Simulation summary

## ordered Au2Sn0.5Si0.5S3 (space group Cm, monoclinic)
PBEsol results
remark: doubtful
static dielectric constant: 8.6

## PNS (space group P32, trigonal)
r²SCAN results
static dielectric constant: 10.2

## Cs3H2F (space group Immm, orthorhombic)
r²SCAN results
static dielectric constant: 9.0

## SnAlNaTeSe3 (space group P1, triclinic), at 4 GPa
PBEsol results
static dielectric constant: 12.2